First-principles data

Formula & Case & Method & Remark & Result \\
\hline
interstitial molecular O₂ in amorphous indium zinc oxide (In:Zn = 5:1) & at a site beside a void where it rests at charge 0 as a triplet O2 molecule, with O bonded to In at 2.37 Å, In at 2.44 Å, and O bonded to no metal, Fermi level at the conduction band minimum, against O2 gas & DD-PBE0 & a learned potential made the glass; not checked against measurements, and a related check on crystals missed; without dispersion; one site in one model & ΔEf (charge 0) 1.17 eV; ΔEf (charge -2) 0.54 eV \\
CH₃C(O)₂CC(CH₂)O_ads on rhodium (211) & - & rev-vdW-DF2 & this method missed its lab check & formation energy referenced to gas-phase CH₄, H₂O and H₂ 5.18 eV \\
(CH₃)₃CN_ads on molybdenum (321) & - & r2SCAN+rVV10//rev-vdW-DF2 & the same calculation in rev-vdW-DF2 missed its lab check & formation energy referenced to gas-phase CH₄, NH₃ and H₂ 1.00 eV \\
AlHCp adsorbed on Al-terminated θ-CuAl2(001) & - & rev-vdW-DF2 & this method missed its lab check & energy of formation from Al(s), CH₄(g) and H₂(g) 5.10 eV \\
CH₂CH₂OH_ads on copper (111) & - & optB88-vdW//rev-vdW-DF2 & the same calculation in rev-vdW-DF2 missed its lab check & formation energy referenced to gas-phase CH₄, H₂O and H₂ 2.10 eV \\
N on O's site in amorphous InGaZnO4 & at an O site originally bonded to In at 2.06 Å, Zn at 2.16 Å, In at 2.21 Å, In at 2.24 Å, Fermi level at the conduction band minimum, against ½N2 and ½O2 & HISS & a learned potential made the glass; not checked against measurements, and a related check on crystals missed; a single hole may be bound too weakly; one site in one model & ΔEf (charge 0) 4.91 eV \\
CH₃CH₂C_ads on ruthenium (101̄5) & - & r2SCAN+rVV10//rev-vdW-DF2 & the same calculation in rev-vdW-DF2 missed its lab check & energy of formation from CH₄(g) and H₂(g) 1.56 eV \\
O at an interstitial site in amorphous In-Ga-Zn oxide (In:Ga:Zn = 1:4:1 at. ratio) & at a site where it rests at charge 0 as a peroxide ion, with O bonded to Ga at 1.85 Å, and O bonded to Ga at 1.87 Å, Ga at 2.26 Å, Fermi level at the conduction band minimum, against ½O2 & HSE06 (relaxed in HSE06) & a learned potential made the glass; not checked against measurements, and a related check on crystals missed; one site in one model; includes a lasting rearrangement of the glass; a lower form of another sort isn't counted & ΔEf (charge -1) 0.12 eV \\
one H atom captured in an O vacancy in a-InGaZnO_x (In:Ga:Zn = 1:3:6) & 8-site average, 1 Ga + 3 Zn coordination, EF = EC, ½O₂ and ½H₂ references & DFT-HSE06 & a learned potential made the glass; not checked against measurements; some of its traps are shallow in r2SCAN, and may ionise in a larger cell & ΔEf (charge -1) 4.43 eV \\
CH3NCNCH2 adsorbed on Si-terminated CoSi2(111) & - & RPBE//rev-vdW-DF2 & the same calculation in rev-vdW-DF2 missed its lab check & formation energy referenced to gas-phase CH₄, NH₃ and H₂ 5.58 eV \\
self-trapped-hole peroxide state (q = +2) in a-In-Ga-Zn-O with In:Ga:Zn = 5:1:3 & on atoms within a few Å of an O site at the top of the valence band, originally bonded to Zn at 1.95 Å, Zn at 2.05 Å, In at 2.15 Å, In at 2.19 Å, Fermi level at the conduction band minimum, against the perfect film & HSE06 (relaxed in HSE06) & a learned potential made the glass; not checked against measurements, and a related check on crystals missed; one site in one model & ΔEf (charge +2) 2.95 eV \\
interface-adjacent H interstitial at the coherent Al₀.₂₅Ga₀.₇₅N/GaN(0001) heterointerface & 2.5 Å into the GaN from interface 2, the N face, (000-1), of GaN against Al0.25Ga0.75N, bonded to 1 N at charge +1, bonded to 3 Ga at charge -1, Fermi level at the VBM of GaN, against H2 molecules & DFT-HSE06 & one site in one model; not checked against measurements & ΔEf, charge state +1 -0.71 eV; ΔEf, charge state 0 3.02 eV; ΔEf, charge state -1 5.02 eV \\